Computed values

HSE06 ΔSCF on r2SCAN geometries predicts that a Cu–Lu defect pair (Cu(i)–Lu(Hf)) in monoclinic hafnium(IV) oxide (charge -2, atom: Lu with 7 O at 2.20 to 2.33 Å and 1 Cu at 2.60 Å, part of the defect) (remark: such values missed their lab check, which had only other elements) has a core-level Lu 4d binding-energy shift (relative to Lu on Hf's site at charge -1) of -0.08 eV.